Simulation summary

DFT (r2SCAN) predicts that hydrogen interstitial defect in amorphous In-Ga-Zn oxide of metal composition In:Ga:Zn = 2:1:2 (161-atom sample no. 7) (remark: a learned potential made the glass; the activation energy is too high, to judge by measurements) has an E_m (long-range, from the deepest site), q = +1 of 1.30 eV.
DD-PBE0 predicts that an O vacancy in amorphous In-Ga oxide (In:Ga = 1:5) (180-atom sample no. 1) (remark: a learned potential made the glass; not checked against measurements) has an E_m (long-range, from the deepest site), q = +2 of 1.70 eV.
DD-PBE0 gives interstitial H in amorphous In-Ga-Zn oxide (In:Ga:Zn = 2:1:1) (171-atom sample no. 5) (remark: a learned potential made the glass; the activation energy is too high, to judge by measurements) an E_m (long-range, from the deepest site), q = +1 of 1.67 eV.
hybrid DFT (HSE06) predicts that vacant O site in amorphous In–Ga–Zn oxide (In:Ga:Zn = 5:1:3) (168-atom sample no. 3) (remark: a learned potential made the glass; not checked against measurements) has an E_m (long-range, from the deepest site), q = +2 of 1.62 eV.
hybrid DFT (HSE06) gives hydrogen interstitial defect in amorphous In-Ga-Zn oxide of metal composition In:Ga:Zn = 3:1:1 (168-atom sample no. 6) (remark: a learned potential made the glass; the activation energy is too high, to judge by measurements) an E_m (long-range, from the deepest site), q = +1 of 1.46 eV.
HISS predicts that interstitial H in non-crystalline Ga₂O₃ (180-atom sample no. 5) (remark: a learned potential made the glass; the activation energy is too high, to judge by measurements) has an E_m (long-range, from the deepest site), q = +1 of 1.60 eV.
hybrid DFT (HSE06) gives hydrogen interstitial defect in a-In-Zn-O, In/Zn = 1/5 (150-atom sample no. 1) (remark: a learned potential made the glass; the activation energy is too high, to judge by measurements) an E_m (long-range, from the deepest site), q = +1 of 1.33 eV.
DD-PBE0 gives vacant O site in amorphous In–Ga–Zn oxide (In:Ga:Zn = 5:1:6) (162-atom sample no. 4) (remark: a learned potential made the glass; not checked against measurements) an E_m (long-range, from the deepest site), q = +2 of 1.27 eV.
DD-PBE0 predicts that an O vacancy in amorphous In-Ga-Zn oxide (In:Ga:Zn = 3:2:1) (174-atom sample no. 5) (remark: a learned potential made the glass; not checked against measurements) has an E_m (long-range, from the deepest site), q = +2 of 1.29 eV.
DD-PBE0 predicts that interstitial hydrogen in amorphous InGaZnO₄ quenched at 270 K/ps (168-atom sample no. 5) (remark: a learned potential made the glass; the activation energy is too high, to judge by measurements; the highest saddle's energy is only estimated) has an E_m (long-range, from the deepest site), q = +1 of 1.14 eV.
DD-PBE0 gives hydrogen interstitial defect in a-In-Ga-O, In/Ga = 2/1 (180-atom sample no. 3) (remark: a learned potential made the glass; the activation energy is too high, to judge by measurements) an E_m (long-range, from the deepest site), q = +1 of 1.53 eV.
DFT (r2SCAN) predicts that hydrogen interstitial defect in amorphous In-Ga-Zn oxide of metal composition In:Ga:Zn = 1:1:2 (mean over samples) (remark: a learned potential made the glass; the activation energy is too high, to judge by measurements) has an E_m (long-range, from the deepest site), q = +1 of 1.21 eV.